First-principles data

With r2SCAN, we obtain for substitutional Cl at the O site in a-InGaZnO with In:Ga:Zn = 4:2:3 (charge +1, as a chloride ion, with Cl bonded to Ga at 2.28 Å, Zn at 2.48 Å, Zn at 2.65 Å, In at 2.75 Å) (remark: a learned potential made the glass) a harmonic frequency of the defect's highest localized mode with the host clamped of 274 1/cm and a q_Bader of that Cl of -0.62 e. Calculations on SiMe3(OMe) adsorbed on fluorinated monoclinic HfO2(-111), with 18.3 F per nm² (coverage 0.76 per nm², intact) with r2SCAN+rVV10 (remark: the surface is metastable, as it has a lower form; a bond of the surface opens) yield a length of the shortest adsorbate-to-surface O-Hf bond of 2.15 Å, a largest change in Si-O bond length on adsorption of 0.130 Å, a largest change in C-O bond length on adsorption of 0.060 Å and a largest change in Si-C bond length on adsorption of -0.024 Å. With transition-state theory on HSE06-D3(BJ)//r2SCAN+rVV10, we obtain for the reaction [C4H7O2]* + MoO2Cl2 → Cl* + [C4H7O2]MoO2Cl at a full inhibitor layer of butanoic acid (bound by nPrCOOH + NH2* → C4H7O2* + NH3; 4.3 per nm²) on amorphous Si3N4 with 4.3 NH2 and 4.3 NH per nm² (1.16 nm² cell, gas at 10 Pa) (remark: not checked against measurements; a higher saddle may lie on the way; from a constrained structure, not a true saddle; its edge-sharing tetrahedra may be unusually reactive; one patch of a glass that a learned potential made; other bonds change too; the slab has a lower form; the true top may be higher; with estimated vibrations) a log10 of the rate constant from the adsorbed state in s⁻¹ at 400 °C of -12.6. Calculations on an O atom (bonded to 2 Ga and 2 Zn at 1.86 to 2.23 Å) in a-GaZnO (Ga:Zn = 1:1) (pristine structure from quench run 1) with HSE06 on r2SCAN geometries (remark: such values missed their lab check; a learned potential made the glass) yield a C_Q (e²qQ/h) of ¹⁷O of 4.40 MHz. Calculations on a Zn atom (bonded to 5 O; 3.61 Å from the defect) at interstitial H (charge +1; as a hydroxyl; nearest metals Zn at 2.4 Å, In at 2.6 Å, In at 2.7 Å, Ga at 2.9 Å and In at 3.4 Å) in InGaZnO4 in a low-density amorphous state at 5.53 g/cm³ with r2SCAN (remark: such values missed their lab check; a learned potential made the glass; includes a lasting rearrangement of the glass) yield a ⁶⁷Zn NMR quadrupolar coupling parameter C_Q of -5.9 MHz and an EFG asymmetry parameter η of 0.55. Calculations on an ordered monolayer of the sulfonic acid C12H26O3S (R-SO3H → RSO3* + H*, R = dodecyl, H* on a surface anion) on bare (0001) surface of α-Al2O3 (Γ = 3.41 molecules nm⁻², 2/cell) with BEEF-vdW on rev-vdW-DF2 geometries (remark: not checked against measurements) yield a SAM formation energy per molecule vs the unfunctionalized surface and gas-phase precursor (negative if exothermic) of -3.56 eV. Calculations on initially bare Si(100), with buckled dimers (p(2×2)), after adsorbing 6.8 HCl per nm² (1.18 nm² cell) with r2SCAN+rVV10 (remark: a rebuilt layer, which a real surface needn't reach) yield a mean Bader charge of added Cl bonded to 1 Si of -0.76 e and a ⟨d(Cl–Si)⟩ for added Cl bonded to 1 Si of 2.051 Å. Calculations on an isolated pair of neutral Se and Hg atoms (lowest electronic state found, spin-unrestricted) with scalar-relativistic r2SCAN yield a number of spin-up minus spin-down electrons with the atoms 1.8 Å apart of 0.00, a number of spin-up minus spin-down electrons with the atoms 2 Å apart of 0.00, a number of spin-up minus spin-down electrons with the atoms 2.2 Å apart of 0.00 and a number of spin-up minus spin-down electrons with the atoms 2.4 Å apart of 2. With HSE06, we obtain for YPt2Sn (P6_3/mmc, No. 194) (relaxed using the r2SCAN functional) an average Fermi velocity of 7.87 ×10⁵ m/s. With RPBE, we obtain for dizirconium silicide (I4/mcm, No. 140) (remark: not checked against measurements) an aa component of the squared intraband plasma frequency, (ħω_p,aa)² of 7.42 eV² and a ħ²ω_p² (Drude, E ∥ c) of 21.5 eV². Calculations on the etch reaction AlF3(s) + 3 HBr(g) → AlBr3(g) + 3 HF(g) of AlF3 (bulk) (R-3c) with r2SCAN+rVV10 yield a total reaction energy per atom removed of 4.10 eV. Calculations on C on O's site next to Sn on Ga's site in β-Ga2O3 (C2/m) (charge +1, at a 3-fold site of O and a 6-fold site of Ga, Cs symmetry, local vibrational mode: the only one, mainly a stretch of Sn-C) with r2SCAN (remark: its lab check passed, but had no case like this; may lie within the host's longitudinal optical band) yield a harmonic frequency ω of 842 1/cm. With r2SCAN + transition-state theory with a kT/h prefactor, we obtain for a regular O atom near the interface of amorphous HfO2 on amorphous In3GaZn2O8 (1.6 Å into the amorphous In3GaZn2O8 from interface 2, total charge +1, reaction: O-H → H on another O, sought towards the channel's middle) (remark: one path at one site in one model; the reactants have a lower arrangement; not checked against measurements) a log10(kf/s⁻¹) with zero-point energy correction at 125 °C of 9.8 and a log10(kf/s⁻¹) with zero-point energy correction at 400 °C of 11.3. Calculations on Zr2CuGe4 (Cmcm, No. 63) (r2SCAN-relaxed structure, c < a < b) with LAK yield an average Fermi velocity of 5.95 ×10⁵ m/s. With HSE06, we obtain for RhBe (Pm-3m, No. 221) (relaxed using the r2SCAN functional) a ρλ at constant λ of 6.23 ×10⁻¹⁶ Ω m². Calculations on atomic O adsorbed on Si-terminated Mo5Si3(110) with optB88-vdW//rev-vdW-DF2 (remark: the same calculation in rev-vdW-DF2 missed its lab check) yield a formation energy (reference species: H2O(g), H2(g)) of -1.28 eV. With rev-vdW-DF2, we obtain for a bilayer of α-In2Se3-type Ga2S3 (fourfold side down) in AbBcA CbBaC stacking (stacking written from the bottom layer up, anion sites capitalized) (remark: not checked against measurements) a valence-band maximum (VBM) vs. vacuum above the slab of -6.958 eV and a CB edge position vs. top vacuum level of -6.647 eV. Calculations on the reaction Ge-H* + Hf(NEtMe)4 → Ge-Hf(NEtMe)3* + HNEtMe (ligand exchange on a hydrogen-ended surface) on 2×1-reconstructed Ge(100) with each dimer atom terminated by one H (surface cell area 1.28 nm²) with HSE06-D3(BJ)//r2SCAN+rVV10 (remark: not checked against measurements; a lower path may exist) yield a forward reaction barrier from the adsorbed state of 0.37 eV, an ETS relative to separated reactants of -0.66 eV, a reverse barrier height with respect to the products in their adsorbed state of 0.53 eV and an overall energy barrier including desorption (largest rise from any state to a later one) of 0.37 eV. Calculations on Ce incorporated on the Al sublattice in wurtzite aluminum nitride with r2SCAN yield a Q_Bader(Ce), q = +1 of 2.04 e, a Q_Bader(Ce), q = 0 of 1.77 e and a Q_Bader(Ce), q = -1 of 1.43 e. Calculations on the Rh vacancy on Si-terminated B20 RhSi(111) (ideal cut, lowest-energy termination) with r2SCAN (remark: this method missed its lab check on pure metals' adatoms; a lower path may exist; this ideal face wouldn't be stable in equilibrium) yield a hopping barrier of 2.08 eV and a diffusion activation energy Q = E_f + Em, stoichiometric crystal at 300 °C of 3.81 eV. With B3LYP-D4/C-PCM, we obtain for the aqueous-phase F⁻ attack that cleaves the Si–N bond of the SiN_x model cluster Si(NHSiH3)F2-NHSiH3 (with 3 extra explicit water molecules and 1 M etchant, via an associative route) (remark: this method missed its lab check; ωB97M-V's Si-N barriers are far below those from measured etch rates) a rise in G at 25 °C evaluated between the same two points as the ωB97M-V barrier of 51.5 kJ/mol. With r2SCAN-D4//ωB97X-D3(BJ), we obtain for the Br-loss channel forming GeI⁻ in DEA to gaseous GeBrI (remark: not checked against measurements) a thermochemical reaction threshold ΔE(0 K) of 1.85 eV. With r2SCAN+rVV10//rev-vdW-DF2, we obtain for the reaction SiH2F2* → SiH2F* + F* on Co/Si-terminated CoSi(100) (remark: not checked against measurements; the slab's lower magnetic state isn't used) a surface reaction energy ΔE, each adsorbate in its own cell of 0.03 eV. With r2SCAN+rVV10//rev-vdW-DF2, we obtain for cyclo[CCH2CHCHCHCHCHCH]* → cyclo[CCH2CCHCHCHCHCH]* + H* on Si-terminated PtSi(011) (b < a < c) (remark: not checked against measurements) a surface reaction energy ΔE, each adsorbate in its own cell of 0.29 eV. With PBEsol on rescaled r2SCAN geometries, we obtain for a free-standing 1.07 nm thick (001) film of titanium disilicide (Fddd, No. 70) (5-atomic-layer slab with an ordered overlayer of 5.1 O atoms per nm² adsorbed on its upper surface, axes chosen so that a < b < c) a N(EF) per atom of the conductor of 0.474 states/(eV atom). With B2GP-PLYP-D3(BJ)//ωB97X-D3(BJ), we obtain for the gas-phase dissociative ionization e⁻ + MoMe(CO) → Mo(CO) + CH3⁺ + 2 e⁻ (remark: not checked against measurements) a thermochemical reaction threshold ΔE(0 K) of 12.43 eV. Calculations on a single gas-phase pair of neutral Mg and P atoms (lowest electronic state found, positive when P carries the partial positive charge) with scalar-relativistic r2SCAN yield a dipole moment with the atoms 0.9 Å apart of -1.99 D, a dipole moment with the atoms 1 Å apart of -2.06 D, a dipole moment with the atoms 1.1 Å apart of -2.20 D, a dipole moment with the atoms 1.2 Å apart of -2.49 D, a dipole moment with the atoms 1.3 Å apart of -2.97 D and a dipole moment with the atoms 1.4 Å apart of -3.60 D. With transition-state theory on r2SCAN+rVV10, we obtain for the reaction RuO4 → RuO3* + O* at a full inhibitor layer of methanesulfonic acid (bound by MeSO3H → CH3SO3* + ½ H2; 5.7 per nm²), less one molecule per cell, on clean Ru(0001) surface (10 Pa gas pressure, 1.57 nm² cell) (remark: not checked against measurements; from a constrained structure, not a true saddle; the inhibitors move aside, over an unknown barrier; with estimated vibrations) an Arrhenius Ea of the reaction from the adsorbed state at 250 °C of 0.99 eV, a log10 of the pre-exponential factor for the reaction from the adsorbed state in s⁻¹ at 250 °C of 13.2, a log10 of the rate constant from the adsorbed state in s⁻¹ at 250 °C of 3.7, a log10 of the backward rate constant (s⁻¹) at 250 °C of 5.5 and a log10(forward TOF / s⁻¹) at 250 °C, without the back reaction of 3.6. With RPBE ΔSCF on r2SCAN+rVV10 geometries, we obtain for a C atom (bonded to H and 2 C, and to Si of the surface) of intact adsorbed pyridine on clean NiSi(010) (Pnma setting, b the shortest axis) (θ = 0.89 nm⁻²) (remark: its lab check passed, but had no case like this; the thin slab distorts; the surface is metastable, as it has a lower form) a C 1s core-level binding energy relative to EF (calibrated against one experimental peak) of 284.76 eV. Calculations on the splitting of SiF3N(CH3)2* into N(CH3)2* and SiF3* on the TaSi2(10-12) surface with silicon as the outermost layer with harmonic transition-state theory on rev-vdW-DF2 (remark: this method missed its lab check on barriers) yield a base-10 logarithm of the forward reaction rate constant in s⁻¹ at 200 °C of 7.8, a base-10 logarithm of the forward reaction rate constant in s⁻¹ at 300 °C of 8.5, a base-10 logarithm of the forward reaction rate constant in s⁻¹ at 400 °C of 8.9, a lg(k_rev/s⁻¹) at 300 °C, site-normalised, unit coverages of 2.9 and a log10 of the reactive sticking coefficient at 300 °C of -4.3. With optB88-vdW//rev-vdW-DF2, we obtain for the Al/Ni-terminated NiAl(110) slab with adsorbed Al(iPr-amd)(CH3)2 (iPr-amd: N,N'-diisopropylacetamidinate) (remark: the same calculation in rev-vdW-DF2 missed its lab check) a surface binding energy of the adsorbate, Eb (negative if bound) of -1.03 eV and a ΔEf [Al(s), CH4(g), NH3(g), H2(g) reference] of 5.33 eV. Calculations on LaAu2Si2 (I4/mmm, No. 139) (relaxed using the r2SCAN functional) with LAK yield a ρλ along the a axis at constant λ of 18.1 ×10⁻¹⁶ Ω m², a resistivity–mean free path product for transport along c, constant-λ approximation of 16.1 ×10⁻¹⁶ Ω m² and a ρ×λ figure of merit (constant mean free path, from the isotropic average of the conductivity tensor) of 17.4 ×10⁻¹⁶ Ω m².